According to r2SCAN+rVV10, CsKFe$_2$S$_4$ (space group C2, no. 5) has a number of electrons in occupied 3p states per S atom of 4.9 and a barycentre of the filled part of the S 3p band referenced to the valence band edge E$_v$ of -2.52 eV.

According to r2SCAN meta-GGA, Ga$_4$SnBi (space group F$\bar{4}$3m, no. 216) has a mean Ga Bader volume of 19.3 Å3, a mean Sn Bader volume of 26.4 Å3 and a mean Bi Bader volume of 28.5 Å3.

According to r2SCAN shifted to the HSE06 gap, AgInSiS4 (space group I-4) has a direct absorption onset at α = 1 μm⁻¹ of 3.28 eV, a theoretical onset energy in excess of the band gap E$_g$ of 0.37 eV, a direct absorption onset at α = 10 μm⁻¹ of 3.69 eV, an α$_{direct}$ at λ = 589 nm of 0.00 per μm and an ideal solar cell efficiency η (thickness L = 0.5 μm, direct absorption) of 2.1 %.

At the r2SCAN meta-GGA level, Ba$_2$NiZnN (space group P4/mmm, no. 123) shows a V/N of 24 Å3/atom.